- MgLaAgSiGe in C2221: SevenNet-0 (machine-learned potential) formation energy from the elements -0.6 eV atom⁻¹
- MgB2Se3S in Cm, No. 8: r2SCAN+D3(BJ)-ATM (remark: doubtful: it includes the strain energy of another functional's geometry) formation energy from the elements -0.5 eV atom⁻¹